single Ti adatom on 3% biaxially tensile-strained Ta(110) by r2SCAN+rVV10 (remark: functionals disagree on its spin) -> shortest distance to an Ta atom at the most stable adsorption site 2.63 angstrom, vertical distance above the outermost atom of the clean surface, at the minimum-energy site 1.91 angstrom, Bader charge at the most stable site 0.50 e, abs(μ_spin) on the adatom (Hirshfeld, lowest site) 1.56 Bohr magnetons